DFT results

[ωB97X-D3(BJ)] gas-phase insertion Ru(CH3)Cp(CO)2 + SiCl2 → Ru(SiCl2CH3)Cp(CO)2: Hirshfeld (stockholder) charge of ruthenium in the product = 0.25 e, Hirshfeld (stockholder) charge of silicon in the product = 0.20 e